Compound & Symmetry & Functional & Result \\
\hline
Zr3BS2 & C2/m & r²SCAN & unscreened plasma energy of free electrons 2.60 eV; least unscreened plasma energy over polarisations 1.83 eV; lowest plasmon 19.83 eV; sunlight absorbed by an opaque piece 49 %; daylight through a 10 nm film 34 %; width of hyperbolic range 0.00 eV \\
PtIn4 & P4/mmm & r²SCAN & unscreened plasma energy of free electrons 6.90 eV; least unscreened plasma energy over polarisations 6.76 eV; lowest plasmon 11.68 eV; plasmonic quality −ε1/ε2 at 633 nm 0.48; sunlight absorbed by an opaque piece 28 %; daylight through a 10 nm film 22 % \\
MnPdAl2 & P4/mmm & r²SCAN & unscreened plasma energy of free electrons 6.59 eV; least unscreened plasma energy over polarisations 6.19 eV; lowest plasmon 17.87 eV; sunlight absorbed by an opaque piece 41 %; daylight through a 10 nm film 39 %; width of hyperbolic range 0.00 eV \\
Rh2ZnAl8 & C2/m & r²SCAN & unscreened plasma energy of free electrons 4.58 eV; least unscreened plasma energy over polarisations 3.94 eV; lowest plasmon 17.74 eV; sunlight absorbed by an opaque piece 39 %; daylight through a 10 nm film 15 %; width of hyperbolic range 0.00 eV \\
Ni8PdS8 & Fm-3m & r²SCAN & unscreened plasma energy of free electrons 3.43 eV; lowest plasmon 4.02 eV; width of clear window above plasmon 0.35 eV; sunlight absorbed by an opaque piece 40 %; daylight through a 10 nm film 28 %; mean interband ε2 from 800 to 2500 nm 21 \\
Pd8In2Sn & C2/m & r²SCAN & unscreened plasma energy of free electrons 5.83 eV; least unscreened plasma energy over polarisations 5.41 eV; plasmonic quality −ε1/ε2 at 633 nm 0.43; sunlight absorbed by an opaque piece 35 %; daylight through a 10 nm film 31 %; width of hyperbolic range 0.00 eV \\
SrNiPt2Ga4 & R-3m & r²SCAN & unscreened plasma energy of free electrons 5.08 eV; least unscreened plasma energy over polarisations 2.41 eV; lowest plasmon 14.33 eV; plasmonic quality −ε1/ε2 at 633 nm 0.09; sunlight absorbed by an opaque piece 40 %; daylight through a 10 nm film 34 % \\
Fe5Ni2 & I4/mmm & r²SCAN & unscreened plasma energy of free electrons 6.23 eV; least unscreened plasma energy over polarisations 5.81 eV; plasmonic quality −ε1/ε2 at 633 nm 0.23; sunlight absorbed by an opaque piece 36 %; daylight through a 10 nm film 21 %; mean interband ε2 from 800 to 2500 nm 25 \\
Ta4CoP & I422 & r²SCAN & unscreened plasma energy of free electrons 1.80 eV; least unscreened plasma energy over polarisations 1.67 eV; lowest plasmon 21.67 eV; sunlight absorbed by an opaque piece 43 %; daylight through a 10 nm film 20 %; width of hyperbolic range 0.00 eV \\
SrPtAuBi2 & P2_1/m & r²SCAN+rVV10 & unscreened plasma energy of free electrons 3.36 eV; least unscreened plasma energy over polarisations 2.41 eV; lowest plasmon 11.45 eV; plasmonic quality −ε1/ε2 at 633 nm 0.07; sunlight absorbed by an opaque piece 45 %; daylight through a 10 nm film 31 % \\
Y2Ir5AlB2 & P4/mbm & r²SCAN & unscreened plasma energy of free electrons 2.17 eV; least unscreened plasma energy over polarisations 1.77 eV; lowest plasmon 19.83 eV; sunlight absorbed by an opaque piece 50 %; daylight through a 10 nm film 22 %; width of hyperbolic range 0.26 eV \\
Lu3Ge4 & Cmcm & r²SCAN & unscreened plasma energy of free electrons 3.38 eV; least unscreened plasma energy over polarisations 2.90 eV; lowest plasmon 16.23 eV; sunlight absorbed by an opaque piece 46 %; daylight through a 10 nm film 22 %; width of hyperbolic range 0.00 eV \\
Nb6WGa & Pm-3 & r²SCAN & unscreened plasma energy of free electrons 3.46 eV; lowest plasmon 20.82 eV; plasmonic quality −ε1/ε2 at 633 nm 0.24; sunlight absorbed by an opaque piece 32 %; daylight through a 10 nm film 15 %; mean interband ε2 from 800 to 2500 nm 77 \\
ScIr2Al2 & P4/mbm & r²SCAN & unscreened plasma energy of free electrons 4.90 eV; least unscreened plasma energy over polarisations 4.79 eV; lowest plasmon 19.65 eV; plasmonic quality −ε1/ε2 at 633 nm 0.23; sunlight absorbed by an opaque piece 41 %; daylight through a 10 nm film 30 % \\
Sc6Rh2Zn & Immm & r²SCAN & unscreened plasma energy of free electrons 1.52 eV; least unscreened plasma energy over polarisations 1.25 eV; lowest plasmon 12.45 eV; plasmonic quality −ε1/ε2 at 633 nm 0.20; sunlight absorbed by an opaque piece 42 %; daylight through a 10 nm film 27 % \\
Mg2Zn3 & Fdd2 & r²SCAN & unscreened plasma energy of free electrons 6.26 eV; least unscreened plasma energy over polarisations 5.76 eV; lowest plasmon 11.75 eV; plasmonic quality −ε1/ε2 at 633 nm 1.9; sunlight absorbed by an opaque piece 15 %; daylight through a 10 nm film 18 % \\
Ti2NiSi2 & C2/m & r²SCAN & unscreened plasma energy of free electrons 2.43 eV; least unscreened plasma energy over polarisations 2.21 eV; lowest plasmon 19.08 eV; sunlight absorbed by an opaque piece 46 %; daylight through a 10 nm film 26 %; width of hyperbolic range 0.00 eV \\
Zr4Ru5Sn & P4/mmm & r²SCAN & unscreened plasma energy of free electrons 3.19 eV; least unscreened plasma energy over polarisations 1.11 eV; lowest plasmon 12.74 eV; sunlight absorbed by an opaque piece 46 %; daylight through a 10 nm film 21 %; width of hyperbolic range 0.07 eV \\
Mg3Ag2Bi & P4/mmm & r²SCAN & unscreened plasma energy of free electrons 6.68 eV; least unscreened plasma energy over polarisations 5.60 eV; lowest plasmon 10.15 eV; plasmonic quality −ε1/ε2 at 633 nm 1.5; sunlight absorbed by an opaque piece 18 %; daylight through a 10 nm film 22 % \\
La2RhSi3 & P6/mmm & r²SCAN & unscreened plasma energy of free electrons 2.66 eV; least unscreened plasma energy over polarisations 2.61 eV; lowest plasmon 14.32 eV; sunlight absorbed by an opaque piece 50 %; daylight through a 10 nm film 27 %; width of hyperbolic range 0.00 eV \\
GdPdSn & Pnma & r²SCAN & unscreened plasma energy of free electrons 2.79 eV; least unscreened plasma energy over polarisations 2.73 eV; lowest plasmon 13.87 eV; sunlight absorbed by an opaque piece 50 %; daylight through a 10 nm film 34 %; width of hyperbolic range 0.00 eV \\
Mg4CuAu3 & R-3m & r²SCAN & unscreened plasma energy of free electrons 8.17 eV; least unscreened plasma energy over polarisations 7.91 eV; lowest plasmon 8.03 eV; plasmonic quality −ε1/ε2 at 633 nm 2.0; sunlight absorbed by an opaque piece 15 %; daylight through a 10 nm film 24 % \\
LaCuAu4Ga2 & R-3m & r²SCAN & unscreened plasma energy of free electrons 5.38 eV; least unscreened plasma energy over polarisations 3.15 eV; lowest plasmon 12.10 eV; plasmonic quality −ε1/ε2 at 633 nm 0.72; sunlight absorbed by an opaque piece 32 %; daylight through a 10 nm film 27 % \\
Ca2LaMg5 & I4/mmm & r²SCAN & unscreened plasma energy of free electrons 3.17 eV; lowest plasmon 10.24 eV; plasmonic quality −ε1/ε2 at 633 nm 0.56; sunlight absorbed by an opaque piece 35 %; daylight through a 10 nm film 31 %; width of hyperbolic range 0.00 eV \\